Computed values

Calculations on an atomically thin sheet of ordered In₀.₂₅Ga₀.₇₅Se₀.₇₅S₀.₂₅ with BLYP yield a valence band maximum below the vacuum level of 5.63 eV. Calculations on a (110) slab of silver lead bromide (Ag₂PbBr₄) in #12 (d_slab = 12.7 Å) with MS2 yield a valence band maximum below the vacuum level of 6.23 eV. With r2SCAN+SOC, we obtain for an atomically thin sheet of At3 In1 in #12 (1-layer-thick film) a valence band maximum below the vacuum level of 5.14 eV. With r2SCAN+D3(BJ), we obtain for an atomically thin sheet of ordered In₀.₅Ga₀.₅Se₀.₅Te₀.₅ in #186 (1-layer-thick film) (remark: doubtful) a valence band maximum below the vacuum level of 6.10 eV.